| crystal | space group | system | method | result |
|---|---|---|---|---|
| cubic zinc(II) selenide | - | Bi_Zn defect | r2SCAN | Bader charge of the Bi atom (defect charge +1) 1.11 e |
| Mg3CdTe4 | P-43m, #215 | Bi_Te defect, ordered alloy | r2SCAN+rVV10 | Bader charge of the Bi atom (defect charge +3) -0.07 e; Bader charge of the Bi atom (defect charge +2) -0.53 e; Bader charge of the Bi atom (defect charge +1) -0.81 e; Bader charge of the Bi atom (defect charge 0) -1.16 e; Bader charge of the Bi atom (defect charge -1) -1.63 e |